First-principles data

| Crystal | Space group | System | Theory | Remark | Maximum magnetic moment per atomic site [Bohr magnetons] | Minimum local magnetic moment (negative if antiparallel to the largest) [Bohr magnetons] | Summed site magnetic moments Σm_i per 9-atom cell [Bohr magnetons] |
|---|---|---|---|---|---|---|---|
| Co | No. 225 | freestanding 1.1 nm thick membrane with (110) surface orientation, made, thickness of 9 atomic planes | r2SCAN on rescaled PBEsol geometries | a lower magnetic state may have been missed | 2.00 | 1.84 | 17.09 |